When the elementary step Rh(CH2CHCH2)2* + H* → Rh(CH2CHCH2)* + CH3CHCH2* on Rh(100) is calculated with harmonic transition-state theory on r²SCAN+rVV10//rev-vdW-DF2 (remark: the same calculation in rev-vdW-DF2 missed its lab check on barriers; the saddle is only one stage's, and another may be higher; DFT didn't follow the whole path), the common logarithm of the rate constant of the forward reaction in s⁻¹ per site, at 200 °C and unit coverages is 2.2, the common logarithm of the rate constant of the forward reaction in s⁻¹ per site, at 300 °C and unit coverages is 4.1, the common logarithm of the rate constant of the forward reaction in s⁻¹ per site, at 400 °C and unit coverages is 5.4 and the log10 of the backward rate constant in site⁻¹ s⁻¹ at 300 °C and unit coverages is 9.1. When the elementary step CH3C(O)O* + O* → CH2C(O)O* + OH* on Ir(100) is calculated with harmonic transition-state theory on r²SCAN+rVV10//rev-vdW-DF2 (remark: the same calculation in rev-vdW-DF2 missed its lab check on barriers; the barrier may be too low, as DFT didn't follow the whole path; a lower minimum lies just before the saddle), the common logarithm of the rate constant of the forward reaction in s⁻¹ per site, at 200 °C and unit coverages is -0.2, the common logarithm of the rate constant of the forward reaction in s⁻¹ per site, at 300 °C and unit coverages is 1.9 and the common logarithm of the rate constant of the forward reaction in s⁻¹ per site, at 400 °C and unit coverages is 3.3. When MoF6* dissociation to MoF5* + F* on NH/Mo(321) with 10.8 NH species/nm² (supercell area of 1.11 nm²) is calculated with harmonic transition-state theory on RPBE//rev-vdW-DF2 (remark: the layer rearranges into a higher form than its reference, and a lower one may exist; may be too fast, as any rise to the separated fragments isn't counted; further bonds break past the saddle), the log10 of the forward rate coefficient in s⁻¹ at 200 °C is -10.1, the log10 of the forward rate coefficient in s⁻¹ at 300 °C is -6.4, the log10 of the forward rate coefficient in s⁻¹ at 400 °C is -3.8 and the log10 of the reactive sticking coefficient at 300 °C, neglecting site blocking by the layer is -6.6. We ran harmonic transition-state theory on RPBE//rev-vdW-DF2 on the reaction Ru(C2H5)Cp(CO)2* → RuCp(CO)2* + C2H5* on Ru(10-15) precovered with 4.1 C2H5 per nm² (supercell area of 1.69 nm²) (remark: may be too fast, as any rise to the separated fragments isn't counted; the reactant is unbound in this method, so this means little) and found that its log10 of the forward rate coefficient in s⁻¹ at 200 °C is 5.8, its log10 of the forward rate coefficient in s⁻¹ at 300 °C is 7.2 and its log10 of the forward rate coefficient in s⁻¹ at 400 °C is 8.1. We ran harmonic transition-state theory on r²SCAN+rVV10//rev-vdW-DF2 on Al(C2H5)2Cl(ads) → Al(C2H5)2(ads) + Cl(ads) on RuAl(110) with mixed Al/Ru termination (remark: the same calculation in rev-vdW-DF2 missed its lab check on barriers; the slab's lower magnetic state isn't used) and found that its log10 of the forward rate coefficient in s⁻¹ at 200 °C is 9.8, its log10 of the forward rate coefficient in s⁻¹ at 300 °C is 10.4, its log10 of the forward rate coefficient in s⁻¹ at 400 °C is 10.9, its log10 of the backward rate constant in site⁻¹ s⁻¹ at 300 °C and unit coverages is 11.1 and its log10 of the reaction probability per gas-surface collision at 300 °C is 0.0.